First-principles data

1. interstitial F in amorphous InGaZnO4, charge -1, as a fluoride ion, with F bonded to Zn at 1.98 Å, In at 2.23 Å, Zn at 2.36 Å, Zn at 2.39 Å: r²SCAN (remark: a learned potential made the glass) harmonic wavenumber of the highest localised defect vibration (host immobilised) 374 cm⁻¹, Bader charge on that F atom -0.80 e
2. substitutional F at the O site in a-InGaZnO with In:Ga:Zn = 1:2:1, charge -1, as a fluoride ion, with two electrons trapped near it, with F bonded to Zn at 2.15 Å, In at 2.17 Å: r²SCAN (remark: a learned potential made the glass; the ion has left its site, so it's more like an interstitial near a neutral vacancy) harmonic wavenumber of the highest localised defect vibration (host immobilised) 354 cm⁻¹, Bader charge on that F atom -0.81 e